Calculated properties

At the TASK level, a near-interface oxygen vacancy in the a-Al2O3/SnO(001) stack (z = 2.7 Å into SnO, with z = 0 at interface 1) (remark: one site in one model; one charge is only metastable; includes a wider rearrangement of the stack; the same calculation in HSE06 missed its lab check) shows a transition level above valence band of SnO (+1/0) of 0.75 eV.